{"formula": "clean NiSi(010) (Pnma setting, b the shortest axis)", "case": "S atom (in C4H9S; bonded to C, and to 2 Si of the surface) of reacted BuSH (split into C4H9S (on Si) and H (on Si)), coverage = 0.89/nm2", "xc": "r2SCAN ΔSCF on r2SCAN+rVV10 geometries", "remark": "not checked against measurements; the thin slab distorts; the surface is metastable, as it has a lower form; other products may be lower", "core-level S 2p3/2 binding-energy shift (relative to S bonded to H and C in gaseous BuSH, after adding the adsorbate-free surface's work function) [eV]": -1.56, "initial-state part of the S 2p3/2 shift (relative to S bonded to H and C in gaseous BuSH, after adding the adsorbate-free surface's work function) [eV]": 1.86, "final-state (screening) part of the S 2p3/2 shift (relative to S bonded to H and C in gaseous BuSH, after adding the adsorbate-free surface's work function) [eV]": -3.42}
{"formula": "Si(100)-(2×1), with one OH and one H on each dimer, and every OH on the same side of the row", "case": "S atom (in O2S; bonded to 2 O) of reacted SO2 (inserted into a surface Si-Si bond), coverage 0.85 per nm²", "xc": "PBEsol ΔSCF on r2SCAN+rVV10 geometries", "remark": "not checked against measurements; the surface is metastable, as it has a lower form; other products may be lower; less sure, as electrons probably drifted into a level that the hole pulls down", "S 2p3/2 binding energy shift relative to S bonded to 2 O in gas-phase SO2 [eV]": -5.32}
{"formula": "F/AlN(0001) at θ = 0.75 F per surface Al", "case": "S atom (bonded to 2 H, and to Al of the surface; donating 2 H bonds to F) of intact adsorbed H2S, coverage = 1.00/nm2", "xc": "HSE06 ΔSCF on r2SCAN+rVV10 geometries", "remark": "not checked against measurements; the slab has an unscreened polarization field; a bond of the surface opens", "S 2p3/2 binding energy shift relative to S bonded to 2 H in gas-phase H2S [eV]": 0.03}
{"formula": "La2O3(0001) (hexagonal phase, clean surface)", "case": "S atom (bonded to H and C, and to La of the surface) of intact adsorbed EtSH, coverage = 0.83/nm2", "xc": "HSE06 ΔSCF on r2SCAN+rVV10 geometries", "remark": "not checked against measurements; at best metastable, as a reacted form is lower; a little less sure, as it converged slowly", "ΔBE(S 2p3/2) vs. S bonded to H and C in EtSH(g) [eV]": -0.60}